ZrNbGe (#139) / DFT (PBEsol) / modulus of rigidity 63 GPa / elastic modulus (E) 168 GPa
AsNaS2Sc2 (R3m) / r2SCAN meta-GGA / modulus of rigidity 32 GPa / elastic modulus (E) 82 GPa